First-principles data

Calculations on the band of the O-H stretch of hydrogen-bonded OH bonded to Si (one mode per cell) at the reacting site after the step O-H* + O-HfBr3* → (O)2HfBr2* + HBr (earlier: HfBr4 binds at O-H and loses Br as HBr) on amorphous SiO₂ surface carrying 4.1 × 10¹⁴ OH/cm² (in-plane cell area of 1.5 nm²) with rev-vdW-DF2 (remark: such values missed their lab check in r2SCAN+rVV10; one small patch, and a learned potential made the glass; the product may have lower forms) yield a harmonic wavenumber of 3406 cm-1.
With rev-vdW-DF2, we obtain for the band of the antisymmetric Si-C stretch of CH3 bonded to Si (mixed with the rock of CH3 bonded to Si; one mode per cell) at the reacting site after the step O-H* + SiMe3(NMe2) → O-SiMe3* + HNMe2 on β-Si₃N₄(0001) covered with OH (6.0 nm⁻²) and NH (6.0 nm⁻²) (in-plane cell area of 1.5 nm²) (remark: such values missed their lab check in r2SCAN+rVV10; the product may have lower forms) a harmonic wavenumber of 674 cm-1.